Simulation summary

Within r²SCANh, Mg9B2N8 (P63/mmc, hexagonal) is found to have a formation energy from the elements of -0.99 eV atom⁻¹. Within DFT-r2SCAN, AgCoF5 (C2/c, monoclinic) is found to have a largest site-resolved magnetic moment of 2.95 Bohr magnetons, a magnetization of 0.00 T and a lowest energy among non-FM spin configurations, referenced to FM of -34 meV per magnetic atom. Ba2CuO3 (Immm) was studied in DFT-r2SCAN, where its average volume per atom equals 17.4 Å3/atom. Within DFT-r2SCAN, calcium metatantalate (CaTa2O6) (Pmmn, orthorhombic) is found to have a formation energy from the elements of -3.18 eV atom⁻¹. Within r²SCAN+rVV10, Si2B11O10S7 (P-3, trigonal) is found to have a formation energy from the elements of -1.66 eV atom⁻¹. Li2H2SeS (Pma2, orthorhombic) was studied in r²SCAN+rVV10, where its computed VBM–CBM gap equals 3.35 eV. Within DFT-r2SCAN, LaTa7N2 (P4/mmm, tetragonal) is found to have a net spin moment of 0.00 μ_B/atom. Within r²SCAN+rVV10, CsOH·4H2O (Cm) is found to have a net spin moment of 0.00 μ_B/atom. Within DFT-PBE, HfFe2Si2 (Pbcm) is found to have a largest site-resolved magnetic moment of 1.38 Bohr magnetons, a magnetization of 0.00 T, a Fermi-level spin polarization magnitude of 0.0 % and a lowest energy among non-FM spin configurations, referenced to FM of -47 meV per magnetic atom. Within r²SCAN+U, CrGe2O6 (Pmn21) is found to have a formation energy from the elements of -1.96 eV atom⁻¹. Within DFT-r2SCAN, Ta4O5 (Cmmm, orthorhombic) is found to have a mass density of 12.15 g/cm³, a formation energy with respect to competing phases of 47 meV atom⁻¹, a cohesive energy E_c of 7.45 eV atom⁻¹ and an electronic DOS g(E_F) of 0.23 per eV per atom. Within r²SCAN+rVV10, CsTcCl5 (Pmmn) is found to have an average volume per atom of 27.1 Å3/atom. Co2TaAl (Fm-3m) (compare: mixture) was studied in PBE against the same mixture, where its E(compound) − E(competing-phase mixture) in DFT-PBE equals -77 meV atom⁻¹. Hf2TiO6 (C2/c, monoclinic) was studied in DFT-PBE, where its computed lowest direct bandgap equals 3.09 eV. Within DFT-r2SCAN, Cr6NiPt (Pm-3) is found to have a shear modulus of 101 GPa and a Young's modulus E of 240 GPa. Sc5Ta3N6 (R-3m, rhombohedral) was studied in DFT-r2SCAN, where its mass density equals 8.24 g/cm³, its formation energy with respect to competing phases equals 21 meV atom⁻¹, its cohesive energy E_c equals 6.94 eV atom⁻¹ and its electronic DOS g(E_F) equals 0.19 per eV per atom. LuScCo6B4 (P6/mmm, hexagonal) was studied in DFT-r2SCAN, where its shear modulus equals 144 GPa and its Young's modulus E equals 356 GPa. Be2SiON2 (I-4m2, tetragonal) was studied in AFQMC on cohesion (against r²SCAN), where its change in cohesive energy on going from DFT to auxiliary-field QMC equals -0.05 eV atom⁻¹. Within r²SCAN+U, Cs2SrCoO4 (P21/m, monoclinic) is found to have a largest site-resolved magnetic moment of 2.96 Bohr magnetons, a magnetization of 0.00 T and a lowest energy among non-FM spin configurations, referenced to FM of -5 meV per magnetic atom. Within DFT-r2SCAN, Li3Mg2Ti2B2 (P-6m2, hexagonal) is found to have a formation energy from the elements of -0.35 eV atom⁻¹. Within r²SCAN+U, trirutile iron tellurate is found to have a mass density of 5.72 g/cm³ and a formation energy with respect to competing phases of -97 meV atom⁻¹. Within DFT-HSE06, Cs2Al2Sb2O7 (P-3m1, trigonal) is found to have a computed VBM–CBM gap of 4.41 eV. NiMnO(PO4) (C2/c, monoclinic) was studied in DFT-r2SCAN, where its average volume per atom equals 10.7 Å3/atom. Within DFT-r2SCAN, Ag2MgTiS4 (C2/m, monoclinic) is found to have a computed lowest direct bandgap of 0.62 eV. Pt3Au (Pm-3m, cubic) was studied in DFT-r2SCAN, where its formation energy from the elements equals 0.05 eV atom⁻¹. Na2TcF6 (P42/mnm, tetragonal) was studied in DFT-r2SCAN, where its compression modulus equals 41 GPa. Within DFT-r2SCAN, Re3IrN (P63mc, hexagonal) is found to have a formation energy from the elements of -0.09 eV atom⁻¹. Within DFT-r2SCAN, NaBeN (P4/nmm, tetragonal) is found to have a mass density of 2.69 g/cm³, a formation energy with respect to competing phases of 83 meV atom⁻¹ and a cohesive energy E_c of 3.88 eV atom⁻¹. Within DFT-r2SCAN, Ba2GaGeN (P21/m) is found to have a formation energy from the elements of -0.76 eV atom⁻¹. TlPb2TaSe5 (I4/mcm, tetragonal) was studied in DFT-HSE06, where its computed VBM–CBM gap equals 0.80 eV. Within DFT-HSE06, rhombohedral germanium selenide (R3m, rhombohedral) is found to have a computed VBM–CBM gap of 0.66 eV. Measurements on GeSe (orthorhombic distorted rocksalt, Pnma) find a band gap of 1.1 eV. Within DFT-PBE, Cs2AuBi (Cmcm, orthorhombic) is found to have an average volume per atom of 46.5 Å3/atom.